{"formula": "Pb2S4Zr", "sg": "I4/mmm, tetragonal", "xc": "r²SCAN+rVV10", "calculated Eg^dir [eV]": 0.65}